| Compound | Space group | Case | Theory | Remark | Base-10 logarithm of the permeability in atoms per meter per second at 100 °C | Base-10 logarithm of the permeability in atoms per meter per second at 400 °C | Base-10 logarithm of the permeability in atoms per meter per second at 800 °C |
|---|---|---|---|---|---|---|---|
| TiAl3 | I4/mmm | S migration by the interstitial mechanism, in the fastest direction, within the (001) plane, under 1 bar each of H2S and H2, as if the solution stayed dilute and no compound formed | PBEsol + harmonic transition-state theory on rescaled r2SCAN geometries and vibrations | not checked against measurements; one saddle of the network is mostly a move of host atoms, with an assumed prefactor | -14.7 | 0.4 | 7.6 |